{"formula": "intermetallic Zr2Ni3", "sg": "Cmcm", "xc": "DFT (r2SCAN)", "largest atomic moment [μB]": 0.38, "magnetisation [T]": 0.00, "size of the spin polarisation at Fermi level [%]": 0.00, "lead of parallel spins over the best other order [meV per magnetic atom]": -4}